Calculated properties

Task: estimate the r2SCAN meta-GGA result for interstitial N at the C core of the Lomer edge dislocation in SiC (space group F-43m) (Burgers vector 1/2⟨110⟩, line along ⟨110⟩, glide plane (001), core structure: 5/7 ring, one defect per 12.3 Å of line) (remark: not checked against measurements; the crystal between the cell's cores is strongly sheared).
Answer: transition level above the bulk valence band (+1/0, at the core) 1.08 eV, transition level above the bulk valence band (0/-1, at the core) 1.58 eV, transition level above the bulk valence band (+3/+1, in the bulk) 0.54 eV and transition level above the bulk valence band (+1/0, in the bulk) 0.74 eV